First-principles data

Pt2PdNi4 in R3m was studied in EAM (force field), where its bulk modulus B0 equals 171 GPa.
A Sb atom occupying a Sn lattice site in AuSnBi in P3m1 (1 out of 9) was studied in HSE06, where its D(E) averaged from about 0.4 eV below to about 0.4 eV above EF equals 0.429 states/eV per atom.
Within HSE06, an Ag atom occupying a Pt lattice site (next to 8 Al, 1 Cu, 4 Ni and 1 Pt) in Pt2Ni3CuAl6 in Cm (1 out of 6) (remark: doubtful: it includes the strain energy of another functional's geometry) is found to have a substitutional energy of 2.55 eV.
Within r²SCAN, neutral interstitial Mg in Mg2Sc2Cu in I4/mmm (periodic cell with 25 atoms) is found to have a maximum atomic displacement in the host lattice of 2.437 Å.